Computed values

orthorhombic Fe3Mn3Ge2 in #47, superlattice period 1 + 1 / DFT-PBEsol (remark: doubtful) / average distance from Mn to its 8 nearest neighbors: 2.440 angstrom
ScTlCu2O4 in P-3m1, 1 + 1 superlattice / MACE-MPA-0 (machine-learned potential) / average volume per atom: 14.5 A^3/atom
Cd3Hg3S4Se2 in P1, 2 + 2 superlattice / DFT-HSE06 / median of the energy distribution of optical transitions: 5.044 eV
Hg2Mg4S2Te3Se in Cm / DFT-HSE06 / computed band gap: 1.09 eV
Nb2Fe in I4/mmm / DFT-r2SCAN / formation energy per atom: 0.06 eV/atom
monoclinic B4SbAsP2 in #6, superlattice period 1 + 1 / PET-OMat-S (machine-learned potential) / isotropic shear modulus μ (Hill approximation): 118.9 GPa / Young's modulus (Voigt–Reuss–Hill average): 274.0 GPa / highest Gamma-point phonon wavenumber of the calculated cell: 776.9 1/cm / Voigt-Reuss-Hill Poisson ratio ν_VRH: 0.152 / empirically estimated Vickers hardness: 17.96 GPa / longitudinal acoustic velocity (polycrystalline average): 7.994 km/s
SrH2S2, sheet, two layers, parallel, H over S / HSE12s / computed band gap: 4.88 eV
tetragonal In3AgSb2Se2 in #115 / PET-OMAD-S (machine-learned potential) / formation energy per atom: -0.19 eV/atom
tetragonal SnCa2BaO in #123 / WC / computed band gap: 0.00 eV
tetragonal GaPdLaN in #129 / DFT-r2SCAN / density of electronic states g(E) within roughly 0.4 eV on either side of the Fermi level: 0.315 states/eV per atom
tetragonal Y3PSb2 in #139 / PET-OMAD-S (machine-learned potential) / single-crystal elastic constant C44: 27.25 GPa / Voigt-Reuss-Hill Poisson ratio ν_VRH: 0.251 / longitudinal acoustic velocity (polycrystalline average): 4.670 km/s / aggregate shear-wave velocity V_S: 2.692 km/s / elastic-constant Debye temperature T_D: 299.0 K
monoclinic FeMnWMoV4 in #6, superlattice period 2 + 2 / DFT-PBEsol / average distance from Mo to its 14 nearest neighbors: 2.751 angstrom / average distance from W to its 14 nearest neighbors: 2.759 angstrom
triclinic Zn2Sn2Ge2P2BiAs in #1, superlattice period 1 + 1 / DFT-r2SCAN / average distance from Bi to its 4 nearest neighbors: 2.821 angstrom
orthorhombic CdMgBeSSe2 in #25, superlattice period 1 + 1 / mBJ / conduction-band effective mass: 0.28 m_e
tetragonal Ga2Se2Te in #109 / DFT-HSE06 / median of the energy distribution of optical transitions: 5.932 eV
orthorhombic PdCoGe2 in #26, superlattice period 1 + 1 / DFT-r2SCAN / density of electronic states g(E) within roughly 0.4 eV on either side of the Fermi level: 0.320 states/eV per atom
tetragonal GaCo2Mo in #139 / DFT-PBEsol / ρ: 9.750 g/cm^3 / average nearest-neighbor distance: 2.547 angstrom / cell parameter a: 3.732 angstrom / cell parameter along the c axis: 6.935 angstrom / average distance from Co to its 12 nearest neighbors: 2.578 angstrom
trigonal In3Ir2 in #164 / DFT-r2SCAN / average volume per atom: 19.4 A^3/atom
AuMnS2 in P2/c / PBEsol+DMFT / long-time d-shell moment in the paramagnet (maximum over sites): 2.130 Bohr magnetons / largest instantaneous d-shell moment m_inst: 2.603 Bohr magnetons
Pd3CuAgSb in Pmmm, 1 + 1 superlattice / DFT-HSE06 / average volume per atom: 15.9 A^3/atom
WNi4 in Immm / DFT-r2SCAN / computed band gap: 0.00 eV
SnTeSe in P-3m1, 4 + 4 superlattice / rev-vdW-DF2 / ρ: 6.460 g/cm^3 / average nearest-neighbor distance: 2.912 angstrom / cell parameter a: 4.113 angstrom / cell parameter along the c axis: 22.83 angstrom / average distance from Se to its 3 nearest neighbors: 2.831 angstrom / average distance from Te to its 3 nearest neighbors: 3.027 angstrom
monoclinic SnCs2GeCl2Br4 in #8, superlattice period 2 + 2 / TM (remark: doubtful: it includes the strain energy of another functional's geometry) / formation energy per atom: -1.40 eV/atom
tetragonal GaInCr8 in #83, superlattice period 1 + 1 / DFT-PBEsol (remark: not the ground state; doubtful) / density of electronic states g(E) within roughly 0.4 eV on either side of the Fermi level: 0.745 states/eV per atom
monoclinic GaAlCuAgSe2Te2 in #5, superlattice period 1 + 1 / PET-OMat-S+D3(BJ) (machine-learned potential) / formation energy per atom: -0.34 eV/atom
tetragonal Pd2Zr2La in #139 / PET-OMat-S (machine-learned potential) / average volume per atom: 23.8 A^3/atom
hexagonal Nb2SiC in #194 / BEEF-vdW / density of electronic states g(E) within roughly 0.4 eV on either side of the Fermi level: 0.392 states/eV per atom
rock salt VC in #225 / DFT-HSE06 / computed band gap: 0.00 eV [expt.: band gap 0 eV (NaCl type, a metal, no gap)]
Fe2Co4ZnSi in P4/mmm, 1 + 1 superlattice / DFT-r2SCAN / net magnetization: 1.28 μB per atom
tetragonal Hg2SeS in #115, superlattice period 1 + 1 / DFT (LDA) / isotropic shear modulus μ (Hill approximation): 14.86 GPa / Young's modulus (Voigt–Reuss–Hill average): 41.27 GPa / Voigt-Reuss-Hill Poisson ratio ν_VRH: 0.389 / longitudinal acoustic velocity (polycrystalline average): 3.180 km/s / aggregate shear-wave velocity V_S: 1.356 km/s / elastic-constant Debye temperature T_D: 153.4 K
orthorhombic CoFe3 in #59 / MEAM (force field) / average volume per atom: 11.6 A^3/atom
orthorhombic Ni2CoFeZr2Hf2 in #38, superlattice period 2 + 2 / DFT-PBEsol / formation energy per atom: -0.39 eV/atom